Q: What does HSE06 give for InLaS<sub>2</sub> (R-3m) (-1.5% biaxial strain in the (0001) plane)?
A: The calculated bandgap is 2.1 eV.

Q: What does EAM (force field) give for Co3Pd (Imm2)?
A: The K<sub>0</sub> is 178 GPa.

Task: estimate the LDA result for Ag2FeCuAs2O8 (P-4) (remark: doubtful: it includes the strain energy of another functional's geometry).
Answer: formation enthalpy -0.9 eV atom⁻¹

Q: What does r2SCAN give for Cu<sub>3</sub>S<sub>3</sub>TeV (R3m)?
A: The K<sub>0</sub> is 44 GPa.

Q: What does r2SCAN give for Au<sub>5</sub>BaZn (I-4m2) (remark: doubtful: two programs disagree under PBEsol)?
A: The n at 193 nm is 1.282.

Q: What does r2SCAN give for AlNi<sub>9</sub>Sn<sub>2</sub> (I4/mmm) (I4/mmm order with 67% unlike pairs)?
A: The formation enthalpy is -0.2 eV atom⁻¹.

Q: What does rSCAN give for Cs3H2F (Cmmm) (remark: doubtful: it includes the strain energy of another functional's geometry)?
A: The formation enthalpy is -1.1 eV atom⁻¹.

Task: estimate the PBEsol+DMFT result for Au<sub>5</sub>Co<sub>4</sub>In (P4/mmm).
Answer: largest local d moment surviving at long times in the paramagnet 1.774 μ_B and largest instantaneous d-shell moment m<sub>inst</sub> 1.920 μ_B

Q: What does mBJ give for HfO<sub>3</sub>Zn (R-3) (at 6 GPa) (remark: doubtful)?
A: The hole effective mass (harmonic mean over directions) is 1.950 mₑ.

Task: estimate the HSE06 result for Cd<sub>3</sub>MgS<sub>2</sub>Te<sub>2</sub> (Pm).
Answer: calculated bandgap 1.2 eV

Q: What does r2SCAN give for Ba2CaMgCd2Bi2As2 (Cm)?
A: The volume is 31 Å^3/atom.

Task: estimate the WC result for InGa2Sb3N6 (Amm2) (on the lattice of InGa2Al3N6).
Answer: DOS within ~0.4 eV of E<sub>F</sub> 0.222 states/eV per atom

Task: estimate the PBEsol result for Hf<sub>2</sub>Ni<sub>3</sub>Y<sub>2</sub> (R-3m) (on the lattice of Y2Hf2Ir3).
Answer: DOS within ~0.2 eV of E<sub>F</sub> 0.809 states/eV per atom

Task: estimate the rSCAN result for Al<sub>3</sub>Ba<sub>2</sub>GaSe<sub>8</sub> (Pm) (remark: doubtful: it includes the strain energy of another functional's geometry).
Answer: formation enthalpy -1.5 eV atom⁻¹

Q: What does HSE06+D3(BJ) give for VReSe4 (Cm) (at 2 GPa)?
A: The calculated bandgap is 0.0 eV.

Q: What does RPA@r²SCAN give for TeSe (F-43m) (remark: doubtful: it includes the strain energy of another functional's geometry)?
A: The relative total energy (P1 phase taken as zero) is 650.5 meV atom⁻¹.